DFT results

amorphous oxide of Ga and Zn in the atomic ratio 5:1, Ga atom (bonded to 5 O; 2.58 Å from the defect) at interstitial H (charge -1; as a hydroxyl; nearest metals Ga at 2.4 Å, Zn at 2.5 Å, Zn at 2.5 Å, Ga at 2.6 Å and Ga at 2.7 Å); DFT-r2SCAN (remark: not checked against measurements; a learned potential made the glass; metals trap two of the electrons; includes a lasting rearrangement of the glass; without the cell's charged background, about 0.2 eV higher per unit of positive charge; with the core hole its sign may differ); initial-state Ga 1s core-level shift (CLS) from the mean Ga binding energy in the defect-free film: 0.01 eV; Ga 1s binding energy shift without final-state effects, relative to the same atom in the absence of the defect: -0.09 eV
amorphous In-Ga oxide (In:Ga = 2:1), Ga atom (bonded to 6 O; 3.39 Å from the defect) at interstitial H (charge -1; as H on metal; nearest metals In at 1.9 Å, In at 1.9 Å, Ga at 2.3 Å, In at 3.2 Å and Ga at 3.3 Å); DFT-r2SCAN (remark: not checked against measurements; a learned potential made the glass; usually not the lowest form at this charge; without the cell's charged background, about 0.2 eV higher per unit of positive charge; with the core hole its sign may differ); initial-state Ga 1s core-level shift (CLS) from the mean Ga binding energy in the defect-free film: -0.53 eV; Ga 1s binding energy shift without final-state effects, relative to the same atom in the absence of the defect: 0.17 eV
amorphous In-Ga-Zn oxide (In:Ga:Zn = 1:4:1), Ga atom (bonded to 4 O; 3.90 Å from the defect) at interstitial H (charge +1; as a hydroxyl; nearest metals Ga at 2.5 Å, Ga at 2.6 Å, Ga at 2.6 Å, Ga at 3.1 Å and Ga at 3.2 Å); DFT-r2SCAN (remark: not checked against measurements; a learned potential made the glass; without the cell's charged background, about 0.2 eV higher per unit of positive charge; with the core hole its sign may differ); initial-state Ga 1s core-level shift (CLS) from the mean Ga binding energy in the defect-free film: 0.13 eV; Ga 1s binding energy shift without final-state effects, relative to the same atom in the absence of the defect: 0.09 eV
amorphous oxide of Ga and Zn in the atomic ratio 2:1, Ga atom (bonded to 3 O; to 4 O without the defect; 1.51 Å from the defect) at an O vacancy (charge 0; the missing O was bonded to 2 Ga and 1 Zn; nearest metals Ga at 1.5 Å, Ga at 1.6 Å, Zn at 1.6 Å, Zn at 3.7 Å and Ga at 3.8 Å); DFT-r2SCAN (remark: not checked against measurements; a learned potential made the glass; with the core hole its sign may differ); initial-state Ga 1s core-level shift (CLS) from the mean Ga binding energy in the defect-free film: 0.31 eV; Ga 1s binding energy shift without final-state effects, relative to the same atom in the absence of the defect: 0.62 eV
amorphous Ga2O3, Ga atom (bonded to 4 O; 3.71 Å from the defect) at an O vacancy (charge +2; the missing O was bonded to 3 Ga; nearest metals Ga at 2.4 Å, Ga at 2.5 Å, Ga at 2.7 Å, Ga at 3.1 Å and Ga at 3.7 Å); DFT-r2SCAN (remark: not checked against measurements; a learned potential made the glass; includes a lasting rearrangement of the glass; without the cell's charged background, about 0.2 eV higher per unit of positive charge; with the core hole its sign may differ); initial-state Ga 1s core-level shift (CLS) from the mean Ga binding energy in the defect-free film: 0.18 eV; Ga 1s binding energy shift without final-state effects, relative to the same atom in the absence of the defect: 0.11 eV